[scalar-relativistic r2SCAN] an isolated pair of neutral Cl and K atoms, lowest electronic state found, classical scattering by the repulsive part of the potential, K striking Cl at rest, by laboratory energy (remark: not checked against measurements): elastic stopping cross section at 210 eV = 370 eV Å², elastic stopping cross section at 631 eV = 633 eV Å², elastic stopping cross section at 2103 eV = 927 eV Å², elastic stopping cross section at 6309 eV = 1200 eV Å²
[scalar-relativistic r2SCAN] pair of neutral Li and Hg atoms in vacuum, lab energies for Li on stationary Hg, classical scattering off the repulsive wall of the lowest electronic state found (remark: not checked against measurements): elastic stopping cross section at 103 eV = 15.7 eV Å², elastic stopping cross section at 310 eV = 24.9 eV Å², elastic stopping cross section at 1035 eV = 37.0 eV Å², elastic stopping cross section at 3104 eV = 46.9 eV Å²
[scalar-relativistic r2SCAN] pair of neutral Rb and I atoms in vacuum, lab energies for I on stationary Rb, classical scattering off the repulsive wall of the lowest electronic state found (remark: not checked against measurements): elastic stopping cross section at 248 eV = 704 eV Å², elastic stopping cross section at 745 eV = 1260 eV Å², elastic stopping cross section at 2485 eV = 2240 eV Å², elastic stopping cross section at 7454 eV = 3520 eV Å²
[scalar-relativistic r2SCAN] an isolated pair of neutral In and W atoms, lowest electronic state found, classical scattering by the repulsive part of the potential, W striking In at rest, by laboratory energy (remark: not checked against measurements): elastic stopping cross section at 260 eV = 678 eV Å², elastic stopping cross section at 780 eV = 1310 eV Å², elastic stopping cross section at 2601 eV = 2510 eV Å², elastic stopping cross section at 7803 eV = 4260 eV Å²
[scalar-relativistic r2SCAN] pair of neutral Li and Lu atoms in vacuum, lab energies for Li on stationary Lu, classical scattering off the repulsive wall of the lowest electronic state found (remark: not checked against measurements): elastic stopping cross section at 104 eV = 16.2 eV Å², elastic stopping cross section at 312 eV = 25.5 eV Å², elastic stopping cross section at 1040 eV = 38.3 eV Å², elastic stopping cross section at 3119 eV = 48.7 eV Å²
[scalar-relativistic r2SCAN] pair of neutral Sb and Au atoms in vacuum, lab energies for Sb on stationary Au, classical scattering off the repulsive wall of the lowest electronic state found (remark: not checked against measurements): elastic stopping cross section at 162 eV = 440 eV Å², elastic stopping cross section at 485 eV = 882 eV Å², elastic stopping cross section at 1618 eV = 1700 eV Å², elastic stopping cross section at 4855 eV = 2870 eV Å²
[scalar-relativistic r2SCAN] pair of neutral Ca and Pd atoms in vacuum, lab energies for Ca on stationary Pd, classical scattering off the repulsive wall of the lowest electronic state found (remark: not checked against measurements): elastic stopping cross section at 138 eV = 210 eV Å², elastic stopping cross section at 413 eV = 398 eV Å², elastic stopping cross section at 1377 eV = 736 eV Å², elastic stopping cross section at 4130 eV = 1110 eV Å²
[scalar-relativistic r2SCAN] an isolated pair of neutral O and Ca atoms, lowest electronic state found, classical scattering by the repulsive part of the potential, Ca striking O at rest, by laboratory energy (remark: not checked against measurements): elastic stopping cross section at 351 eV = 294 eV Å², elastic stopping cross section at 1052 eV = 523 eV Å², elastic stopping cross section at 3505 eV = 799 eV Å², elastic stopping cross section at 10515 eV = 955 eV Å²
[scalar-relativistic r2SCAN] pair of neutral Se and Ta atoms in vacuum, lab energies for Se on stationary Ta, classical scattering off the repulsive wall of the lowest electronic state found (remark: not checked against measurements): elastic stopping cross section at 144 eV = 290 eV Å², elastic stopping cross section at 431 eV = 556 eV Å², elastic stopping cross section at 1436 eV = 1040 eV Å², elastic stopping cross section at 4309 eV = 1750 eV Å²
[scalar-relativistic r2SCAN] pair of neutral Zr and Mo atoms in vacuum, lab energies for Zr on stationary Mo, classical scattering off the repulsive wall of the lowest electronic state found (remark: not checked against measurements): elastic stopping cross section at 195 eV = 435 eV Å², elastic stopping cross section at 585 eV = 875 eV Å², elastic stopping cross section at 1951 eV = 1670 eV Å², elastic stopping cross section at 5852 eV = 2610 eV Å²
[scalar-relativistic r2SCAN] pair of neutral Y and W atoms in vacuum, lab energies for Y on stationary W, classical scattering off the repulsive wall of the lowest electronic state found (remark: not checked against measurements): elastic stopping cross section at 148 eV = 319 eV Å², elastic stopping cross section at 445 eV = 632 eV Å², elastic stopping cross section at 1484 eV = 1220 eV Å², elastic stopping cross section at 4451 eV = 2020 eV Å²
[scalar-relativistic r2SCAN] an isolated pair of neutral V and La atoms, lowest electronic state found, classical scattering by the repulsive part of the potential, V striking La at rest, by laboratory energy (remark: not checked against measurements): elastic stopping cross section at 137 eV = 231 eV Å², elastic stopping cross section at 410 eV = 439 eV Å², elastic stopping cross section at 1367 eV = 788 eV Å², elastic stopping cross section at 4100 eV = 1240 eV Å²